{"compound": "TiSnS4", "space_group": "C2/m", "method": "PBE+D3(BJ)", "unit-cell parameter a [Å]": 12.68, "unit-cell parameter b [Å]": 3.523, "c [Å]": 6.244, "lattice parameter β (conventional cell) [degrees]": 118.4}